[LDA on r²SCAN+rVV10 geometries] a shorted capacitor of polar (Pca21) Hf0.5Zr0.5O2 (001) between Ir(001) electrodes, 8 cation planes thick, ordered alloy, fcc Ir strained to fit the film, abrupt single-domain model, polarization counted from cubic fluorite (remark: the same calculation in r2SCAN+rVV10 missed its lab check; the electrode is strained by up to 7.4%; an electrode reconstructed; includes any change in the interface's bonding): change in the electron barrier on polarization switching (pointing away from the electrode minus toward it) = -0.43 eV
[r²SCAN+rVV10] 6-cation-layer free-standing (100) slab of C2/m θ-Al2O3, 3 HF adsorbed per side per 33 Å², (2×1) surface unit cell, indices of the 11.8 × 2.9 × 5.6 Å bulk cell (remark: not checked against measurements; some molecules are loosely bound and turn easily; sensitive to the arrangement of H; the k-mesh can miss a band edge): electron affinity (from the bulk band edge, mean of both faces) = 2.49 eV